Simulation summary

According to HSE06, a (110) slab of Heusler SnNiRh₂ (4.3 Å film) (remark: doubtful) has a work function of 4.53 eV.
According to rVV10, a sheet of Sn₂NbHfS₈ (Pm, No. 6) (1 layer) has a work function of 5.88 eV.
At the r2SCAN level, a (100) film of Al₂Ag₄La (about 10 Å thick (on the ordered crystal's own axes), with Li for the outermost Ag) shows a work function of 2.92 eV.
At the optB88-vdW level, a (100) film of ScLa₂Ge₂ (about 8 Å thick (on the ordered crystal's own axes)) shows a work function of 2.28 eV.
According to HSE06, a (101̄0) slab of Pd₆Ca₂Sb₃ (P6̄2m, No. 189) (19.7 Å film) has a work function of 3.94 eV.
At the BLYP level, the (101) surface of Y5AgIn4 (P4/mmm) (10.5 Å film) shows a work function of 2.75 eV.
At the r2SCAN level, a (0001) slab of Fe₃As (P6₃/mmc, No. 194) (10.5 Å film) shows a work function of 4.45 eV.
According to BLYP, a (112̄0) slab of ordered YTe₀.₅S₀.₅ (R3m, No. 160) (9.9 Å film) has a work function of 3.00 eV.
At the HSEsol level, the (11-20) surface of TiTa6Nb2 (P-3m1) (4.6 Å film) shows a work function of 4.71 eV.
According to r²SCAN+SOC, the (111) surface of UGe3 (Pm-3m) (7.2 Å film) has a work function of 4.10 eV.
According to MS-PBEl, the (110) surface of MnFeAs (F-43m) (7.7 Å film) (remark: doubtful) has a work function of 4.21 eV.
At the HSE06 level, a (001) film of Nb₁₁Ta (about 15 Å thick, with Cr for the outermost Nb) (remark: doubtful) shows a work function of 3.84 eV.
According to PBEsol, a (110) slab of PdPt₃W₂ (Pmm2, No. 25) (9.0 Å film) has a work function of 5.33 eV.
According to r2SCAN, a (110) slab of AgAu₂Nb (P4/mmm, No. 123) (6.1 Å film) has a work function of 4.55 eV.
According to r²SCAN+SOC, a (010) slab of Sn₃Pd₂RhYLa₂ (Amm2, No. 38) (6.5 Å film) has a work function of 2.59 eV.
At the r²SCAN+SOC level, a (110) slab of Zn₂Pd₈Sb (C2/m, No. 12) (11.6 Å film) shows a work function of 4.55 eV.